Calculated properties

[DFT-PBE] AlInGa₂N₂As₂ (Pm), superlattice with 1/1 periodicity: mean interatomic distance between indium and its 3 nearest neighbouring atoms = 2.361 Å, mean interatomic distance between aluminum and its 3 nearest neighbouring atoms = 2.029 Å